DFT results

Crystal  Method  Remark  Binding energy of the free neutral atom to the sheet (positive if bound) [eV]
Li adatom on a freestanding 1T-phase HfS2 monolayer  r2SCAN+rVV10  depends on the cell's size; not checked against measurements  2.86
an adatom of K on free-standing monolayer GaSe  HSE06 hybrid DFT  depends on the cell's size; not checked against measurements  0.95